Calculated properties

DFT-PBEsol gives a neutral Sb-on-In antisite defect (SbIn) (site 2 of 4) in orthorhombic In6AsSb5 in Amm2 (24-atom cell, from the pure elements) an energy of formation of 0.31 eV. r²SCAN+rVV10 gives a neutral Rh-site vacancy (VRh) in cubic Rh3HfB in Pm-3m (35-atom cell, from the pure elements) an energy of formation of 0.42 eV. r²SCAN+SOC gives a neutral Sc-on-Al antisite defect (ScAl) (next to 6 Al and 8 Sc) in orthorhombic Al3IrSc4 in Pmmm (32-atom cell, from the pure elements) an energy of formation of 1.44 eV. DFT-HSE06 predicts that a neutral C-site vacancy (VC) (site 8 of 8) in monoclinic Ta3Si5C8 in Pm (32-atom cell, from the pure elements) (remark: doubtful: it includes the strain energy of another functional's geometry) has an energy of formation of 0.92 eV. SG4 predicts that a neutral Si vacancy (site 3 of 10) in GeSi13C2 in Cm (32-atom cell, from the pure elements) (remark: doubtful: it includes the strain energy of another functional's geometry) has an energy of formation of 1.30 eV. r²SCAN+rVV10 predicts that a neutral Nb-on-Rh antisite in Nb6FeRh in Pm-3 (32-atom cell, from the pure elements) has an energy of formation of 1.78 eV. SevenNet-0 (machine-learned potential) gives a neutral Zn-on-Cu antisite (4-fold site) in Cu5ZnO8 in F-43m (28-atom cell, from the pure elements) an energy of formation of -1.62 eV. DFT-PBEsol gives a neutral Ag vacancy (site 3 of 4) in Ag9Zn2Al in P4/mmm (24-atom cell, from the pure elements) an energy of formation of 0.81 eV. DFT-r2SCAN gives a neutral O-site vacancy (VO) (site 10 of 12) in triclinic CrW2TeO12 in P1 (32-atom cell, from the pure elements) an energy of formation of 2.00 eV. DFT-r2SCAN predicts that a neutral Ge-on-Sn antisite defect (GeSn) (3-fold site) in monoclinic SnGe3S2Se2 in Cm (32-atom cell, from the pure elements) (remark: doubtful: it includes the strain energy of another functional's geometry) has an energy of formation of 0.51 eV. r²SCAN+rVV10 gives a neutral V vacancy (site 1 of 3) in V5Mn6Al in Immm (24-atom cell, from the pure elements) (remark: doubtful) an energy of formation of 2.90 eV. DFT-PBEsol predicts that a neutral Ru self-interstitial (Ru_i) in hexagonal Ru2CaBa3O9 in P63/mmc (30-atom cell, from the pure elements) (remark: not the ground state) has an energy of formation of 3.41 eV. PET-OMat-S (machine-learned potential) gives a neutral Na-site vacancy (VNa) (site 1 of 2) in tetragonal GaNa3I4 in I4/mmm (32-atom cell, from the pure elements) an energy of formation of 2.10 eV. DFT-HSE06 predicts that a neutral Nb-site vacancy (VNb) (site 1 of 2) in trigonal Nb2Ta3HfN6 in P3m1 (48-atom cell, from the pure elements) (remark: doubtful: it includes the strain energy of another functional's geometry) has an energy of formation of 2.86 eV. DFT-HSE06 predicts that a neutral N-site vacancy (VN) (site 1 of 3) in triclinic Ti8C3N5 in P-1 (32-atom cell, from the pure elements) (remark: doubtful: it includes the strain energy of another functional's geometry) has an energy of formation of 2.70 eV. r²SCAN+rVV10 gives a neutral N-on-C antisite in CoAg3C6N6 in P-31m (32-atom cell, from the pure elements) (remark: doubtful: it includes the strain energy of another functional's geometry) an energy of formation of 0.43 eV. PET-OMat-S (machine-learned potential) predicts that a neutral La-site vacancy (VLa) in orthorhombic IrLaCa in Pnma (24-atom cell, from the pure elements) has an energy of formation of 2.11 eV. DFT (LDA) predicts that a neutral Al-on-N antisite defect (AlN) (site 2 of 2) in hexagonal AlZr4N3 in P63/mmc (48-atom cell, from the pure elements) (remark: doubtful: it includes the strain energy of another functional's geometry) has an energy of formation of 6.93 eV. DFT (LDA) gives a neutral Mo vacancy (site 2 of 2) in VMo2TaS8 in Pmm2 (24-atom cell, from the pure elements) (remark: doubtful: it includes the strain energy of another functional's geometry) an energy of formation of 5.21 eV. revTPSS predicts that a neutral Ge-on-Si antisite defect (GeSi) (site 3 of 4) in trigonal ordered Si0.5Ge0.125Sn0.375 in P3m1 (32-atom cell, from the pure elements) (remark: doubtful: it includes the strain energy of another functional's geometry) has an energy of formation of -0.13 eV. r²SCAN+D3(BJ)-ATM predicts that a neutral Cd-site vacancy (VCd) (next to 4 Se) in orthorhombic ordered CdS0.25Se0.75 in Amm2 (32-atom cell, from the pure elements) (remark: doubtful: it includes the strain energy of another functional's geometry) has an energy of formation of 3.90 eV. DFT-PBEsol predicts that a neutral Nb-on-Ru antisite defect (NbRu) in tetragonal RuMoNb2 in P4/mmm (32-atom cell, from the pure elements) has an energy of formation of 0.46 eV. DFT-HSE06 gives a neutral S-site vacancy (VS) (site 5 of 6) in monoclinic In3ScS6 in P21/m (40-atom cell, from the pure elements) (remark: doubtful: it includes the strain energy of another functional's geometry) an energy of formation of 3.39 eV. AM05 predicts that a neutral In-site vacancy (VIn) (next to 4 P) in rhombohedral GaIn3P2Sb2 in R3m (32-atom cell, from the pure elements) (remark: doubtful: it includes the strain energy of another functional's geometry) has an energy of formation of 3.50 eV. DFT-PBEsol predicts that a neutral Mg vacancy in MgWPd6 in P4/mmm (32-atom cell, from the pure elements) has an energy of formation of 3.07 eV. SevenNet-l3i5 (machine-learned potential) predicts that a neutral Li-site vacancy (VLi) (next to 3 Sb) in hexagonal ordered Li3As0.5Sb0.5 in P-6m2 (24-atom cell, from the pure elements) has an energy of formation of 1.12 eV. SevenNet-l3i5 (machine-learned potential) predicts that a neutral Hg-site vacancy (VHg) in triclinic HgCuF5 in P-1 (28-atom cell, from the pure elements) has an energy of formation of 4.42 eV. DFT-PBEsol predicts that a neutral S vacancy (2-fold site) in CaSn2S4 in Ama2 (28-atom cell, from the pure elements) has an energy of formation of 0.65 eV. DFT-HSE06 gives a neutral B interstitial in BaNi2Ga2 in Cmcm (30-atom cell, from the pure elements) (remark: doubtful: it includes the strain energy of another functional's geometry) an energy of formation of 0.37 eV. DFT-r2SCAN gives a neutral Ti-on-Al antisite defect (TiAl) (site 4 of 6) in orthorhombic Al12W2NbTi in Pmmm (32-atom cell, from the pure elements) an energy of formation of 0.50 eV. PET-OMat-S (machine-learned potential) gives a neutral Ru vacancy in RuRhPt6 in P4/mmm (32-atom cell, from the pure elements) an energy of formation of 0.31 eV. r²SCAN+rVV10 gives a neutral W-site vacancy (VW) (site 2 of 3) in monoclinic MoW3SSe7 in Pm (24-atom cell, from the pure elements) an energy of formation of 4.98 eV.